Calculated properties

| Crystal | Case | Functional | Remark | Result |
|---|---|---|---|---|
| a 2-atom Mo cluster on monolayer 1T-PtSe2 | unreacted with the surface | GGA-PBEsol | the same calculation in r2SCAN+rVV10 missed its lab check; rests on an intact structure that is metastable against reacting with the surface | energy of the heaped or upright form less the flat-lying form 0.54 eV |
| splitting of CoH(PF<sub>2</sub>)(PF<sub>3</sub>)* into CoH(PF<sub>3</sub>)* + PF<sub>2</sub>* on the mixed aluminum/cobalt-terminated CoAl(110) surface | - | r²SCAN+rVV10//rev-vdW-DF2 | this method puts whole depositions too far uphill; a ligand is bound by another atom than usual; the energy of spin polarization is rev-vdW-DF2's; the program warned about an electronic state; the slab's lower magnetic state isn't used | Δ<sub>r</sub>E for separately adsorbed species 0.05 eV |